Simulation summary

We ran r2SCAN+rVV10 on La2IrGe2 (C2/m) and found that its magnetic moment per atom is 0.00 μB/atom.

When TlAcTe₂ (Fm-3m) is calculated with r2SCAN+rVV10, the magnetic moment per atom is 0.00 μB/atom.

When MgTiIr₂Sb₂ (P-4m2) is calculated with r2SCAN, the magnetic moment per atom is 0.00 μB/atom.

When SrCaZn₂F₈ (I-4) is calculated with r2SCAN+rVV10, the magnetic moment per atom is 0.00 μB/atom.

We ran PBE on ordered Ba₀.₅Sr₀.₅Si (Pmmn) and found that its magnetic moment per atom is 0.00 μB/atom.

When In₂ThBr₆ (C2/c) is calculated with r2SCAN+rVV10, the magnetic moment per atom is 0.00 μB/atom.

We ran r2SCAN+rVV10 on YZrTe (I4/mmm) and found that its magnetic moment per atom is 0.00 μB/atom.

We ran r2SCAN on NiCuZn (P4mm) and found that its magnetic moment per atom is 0.00 μB/atom.